crystal  symmetry  case  functional  remark  conduction-band effective mass [m₀]
tetragonal Hf₂NiPtGe₂  P-4m2, No. 115  -  PBEsol  -  0.58
monoclinic ordered SnS₁.₅Se₀.₅  Cm, No. 8  two-dimensional (2D) nanosheet, 3-layer slab  r²SCAN+D3(BJ)-ATM  doubtful  0.38
rhombohedral WSSe  R3m, No. 160  -  PBE+D3(BJ)  -  0.52
trigonal In₂GaAl₃P₆  P31m, No. 157  -  PBE  doubtful  0.34
Ba2ZrTiO6  P4mm  -  rSCAN  -  0.68
AlGa2B3N3P3  P31m  -  revPBE  -  0.26
Sn2PtS2Se4  Cm  -  PBE  doubtful: the gap is so narrow that the bands may be inverted  0.34
rhombohedral ordered InSe₀.₅S₀.₅  R3m, No. 160  two-dimensional (2D) nanosheet, 3-layer slab  r²SCAN+D3(BJ)  -  0.19
triclinic SnSiGe₂O₈  P-1, No. 2  -  TASK  -  0.32
In2Ga4AsP5  Cm  -  r²SCAN  -  0.12
ScInGaAlS6  R3  -  PBE  doubtful  0.82
trigonal MgCd₃Zn₂O₆  P3m1, No. 156  -  PBEsol  -  0.16
GaVC2  P63mc  -  revPBE  -  0.78
SnSiO4  C2  -  mBJ  -  0.90
trigonal InGa₄AlN₆  P3, No. 143  -  mBJ  -  0.25
rhombohedral ScBS₃  R-3c, No. 167  -  PBE  -  0.90
TlBiF4  P-421m  -  mBJ  doubtful  0.93
monoclinic Ge₄SSeTe₂  Pm, No. 6  -  rev-vdW-DF2  -  0.22
ScInN2  R-3m  -  r²SCAN  -  0.46
Ta3NbN4O4  Cm  -  PBEsol  doubtful  0.90
monoclinic HfZrGe₂O₈  Pm, No. 6  -  PBEsol  -  0.65
monoclinic Ge₃Sb₂Se₃Te₃  Cm, No. 8  -  LDA  -  0.18
cubic ordered ZnTe₀.₇₅Se₀.₂₅  P-43m, No. 215  -  PBEsol+D3(BJ)  -  0.09
triclinic Ti₂SnGeO₈  P-1, No. 2  -  PBEsol  -  1.05